{"formula": "Nb4Sr5O15", "sg": "P-3c1, #165", "xc": "r2SCANh", "−ΔE_rxn with Si(s) [eV per Si atom]": 1.48}